{"formula": "an O vacancy with added 2 H near the interface of amorphous HfO2 on amorphous InGa3Zn2O8", "case": "2.5 Å into the amorphous InGa3Zn2O8 from interface 1", "xc": "TASK", "remark": "one site in one model; shallow levels aren't counted; the passivant doesn't stay bonded at the defect; includes a wider rearrangement of the stack", "stable charge state at the a-InGa3Zn2O8 VBM [e]": 4, "stable charge state at the CBM of amorphous InGa3Zn2O8 [e]": 2}
{"formula": "defect complex of an oxygen vacancy and an added nitrogen atom near the a-Al2O3/a-InGa3Zn2O8 heterointerface", "case": "1.1 Å into the amorphous InGa3Zn2O8 from interface 1", "xc": "r²SCAN", "remark": "one site in one model; shallow levels aren't counted; includes a wider rearrangement of the stack; its depth differs with its charge", "stable charge state at the a-InGa3Zn2O8 VBM [e]": 4, "stable charge state at the CBM of amorphous InGa3Zn2O8 [e]": -1}